Simulation summary

[LAK] rhombohedral In3Al2PAs4 (R3m): calculated band gap = 1.40 eV
[PBEsol+D3(BJ)] rhombohedral CsLaTe2 (R3m), -2.4% [11-20] uniaxial strain: calculated band gap = 1.41 eV
[PBEsol0] Ba2PSbO6 (Fm-3m): calculated band gap = 3.37 eV
[vdW-DF] trigonal SrMg5P4 (P-3m1): calculated band gap = 1.40 eV
[HSE06 hybrid DFT] monoclinic Ti2ZnN (C2/m): calculated band gap = 0.00 eV
[HSE06 hybrid DFT] monoclinic BaSiTe3 (C2/m): calculated band gap = 1.70 eV
[HISS] Cd5Ag (P-6m2), on the lattice of Au5Ag: calculated band gap = 0.00 eV
[HSE06 hybrid DFT] orthorhombic SrCaMgP2 (Cmc2_1): calculated band gap = 1.83 eV
[RS-DDH] MgZnTe2 (Pmn21): calculated band gap = 2.79 eV
[r2SCAN+SOC] tetragonal BeHgPb2As4 (I-42m): calculated band gap = 0.00 eV
[r2SCAN+SOC] hexagonal Ti4AuInN2 (P-6m2): calculated band gap = 0.00 eV
[LAK] Al2Ga2NAs3 (Cm): calculated band gap = 0.32 eV
[DD-r2SCANH] Sc2Al3N5 (Imm2): calculated band gap = 4.50 eV
[GW (G₀W₀@HSE06)] monoclinic In2GaAlP4 (Cm), (100) in-plane biaxial strain of -2.4%: calculated band gap = 1.83 eV [experiment: unstrained Al0.25Ga0.25In0.5P (alloy, F-43m): band gap = 2.25 eV (disordered alloy, at direct-indirect crossover composition)]
[HSE06 hybrid DFT] orthorhombic Ti3Ru4Cu (Pmmm): calculated band gap = 0.00 eV
[sX-LDA] rhombohedral Ge3C (R3m): calculated band gap = 0.00 eV